Simulation summary

| Crystal | Case | Theory | Remark | Result |
|---|---|---|---|---|
| Ag ad-cluster of 5 atoms on Si(111) with full H termination, one H to each top Si atom | lowest flat-lying form | r2SCAN+rVV10 | the flat form isn't level | shortest Ag-Ag distance in the cluster 2.67 angstrom; minimum distance to surface H atoms 1.90 angstrom; net atomic charge summed over the cluster, Bader method 0.12 e; sum of the Hirshfeld spin moments of the cluster atoms 0.6 Bohr magnetons; E_adh (vs. isolated cluster at its as-adsorbed geometry, positive if bound) 1.54 eV |
| Ag_4 cluster on Ru(0001) with a 1/4 ML (2×2) O overlayer in hcp hollow sites | lowest flat-lying form | r2SCAN+rVV10 | the slab's magnetism may be an artefact | shortest Ag-Ag distance in the cluster 2.77 angstrom; minimum distance to surface Ru atoms 2.75 angstrom; net atomic charge summed over the cluster, Bader method 0.36 e; sum of the Hirshfeld spin moments of the cluster atoms 0.0 Bohr magnetons; E_adh (vs. isolated cluster at its as-adsorbed geometry, positive if bound) 6.53 eV |
| Ag_2/MgO(100) (clean surface) | lowest flat-lying form | r2SCAN+rVV10 | - | shortest Ag-Ag distance in the cluster 2.57 angstrom; minimum distance to surface O atoms 2.60 angstrom; net atomic charge summed over the cluster, Bader method -0.14 e; sum of the Hirshfeld spin moments of the cluster atoms 0.0 Bohr magnetons; E_adh (vs. isolated cluster at its as-adsorbed geometry, positive if bound) 1.04 eV |
| Ag_6 cluster on the clean distorted cubic TaN(100) surface | lowest heaped or upright form | PBEsol | a soft, vacancy-free slab, unlike the real crystal | shortest Ag-Ag distance in the cluster 2.67 angstrom; minimum distance to surface N atoms 2.48 angstrom; net atomic charge summed over the cluster, Bader method -0.77 e; sum of the Hirshfeld spin moments of the cluster atoms 0.0 Bohr magnetons; E_adh (vs. isolated cluster at its as-adsorbed geometry, positive if bound) 4.80 eV |